Computed values

| compound | space group | theory | remark | calculated energy gap including spin-orbit interaction [eV] |
|---|---|---|---|---|
| intermetallic InSn2Bi | P4/mmm | HSE06 | - | 0.00 |
| cesium rubidium sodium chloride Cs4Rb3NaCl8 | R-3m | HSE06 | - | 6.09 |
| intermetallic TaIr2 | C2/m | r2SCAN | - | 0.00 |
| intermetallic Mg3AuIn | Pm-3m | r2SCAN | - | 0.00 |
| palladium gold telluride Pd2AuTe3 | P-3m1 | HSE06 | - | 0.00 |
| Sn4TeSeS2 | P2/m | r²SCAN+rVV10 | - | 0.00 |
| intermetallic Co8Ir | I4/mmm | r2SCAN | - | 0.00 |
| thallium silver tin chloride TlAg2SnCl8 | P-1 | r²SCAN+rVV10 | - | 0.00 |
| BiIn2SbTe4 | P2/m | HSE06 | - | 0.00 |
| Ti5Ge2Bi | I4/mcm | r2SCAN | - | 0.00 |
| Tl3USb2Se6 | C2/m | r²SCAN+rVV10 | - | 0.00 |
| intermetallic Ti10Sn7 | P-31m | r2SCAN | - | 0.00 |
| intermetallic Fe3Rh4Ir2 | C2/m | r2SCAN | - | 0.00 |
| Y6As2Te3S | C2/m | HSE06 | - | 0.00 |
| BaPtBiAs | Cmcm | r²SCAN+rVV10 | - | 0.00 |
| Pr3RuI3 | P21/m | r²SCAN+rVV10 | 4f levels left out | 0.00 |
| intermetallic Ca2Pd3Ga4Sn | P-4m2 | r2SCAN | - | 0.00 |
| intermetallic Sc5PtGa4 | P4/mmm | r2SCAN | - | 0.00 |
| Cu3Te2S2 | C2/m | r2SCAN | - | 0.00 |
| SrCaAu2Bi2 | P-3m1 | HSE06 | - | 0.00 |
| AuSbAs | P213 | r2SCAN | - | 0.00 |
| CePrSbO2 | I4mm | r2SCAN | 4f levels left out | 0.00 |
| tin ditelluride (SnTe2) | P-3m1 | HSE06 | - | 0.00 |
| Ba8SrCa3W4O24 | P-1 | HSE06 | - | 4.34 |